Calculated properties

Task: estimate the DFT-PBEsol result for Pd3Ag2Sb (Cmmm) (remark: doubtful: it relaxed to a cell whose proportions differ from the given one's by over 8%; without LO-TO splitting).
Answer: highest-frequency Γ mode without LO–TO splitting 188 cm⁻¹

Task: estimate the DFT-r2SCAN result for cubic MgIrLi₂ (No. 216) (remark: without LO-TO splitting).
Answer: highest-frequency Γ mode without LO–TO splitting 401 cm⁻¹